We ran HSE06 on a P substitutional on N (next to 6 Al) in ordered In0.375Ga0.125Al0.5N (#166) (3.12% P) and found that its calculated max. energy gap near EF is 2.190 eV and its calculated highest occupied to lowest unoccupied eigenvalue gap is 2.190 eV.
When a Si substitutional on Ge (site 2 of 2) in HfGe3O8 (#12) (1 in 9) is calculated with B1WC, the calculated max. energy gap near EF is 3.773 eV and the calculated highest occupied to lowest unoccupied eigenvalue gap is 3.773 eV.